Simulation summary

Crystal  Case  Theory  Remark  ¹⁷O quadrupole coupling C_Q (eQV_zz/h) [MHz]
low-density a-InGaZnO₄ model with ρ = 5.24 g·cm⁻³  O atom (bonded to 2 In and 1 Zn at 1.90 to 2.09 Å), defect-free, quenched sample 5  r²SCAN with semicore states  such values missed their lab check; a learned potential made the glass  4.50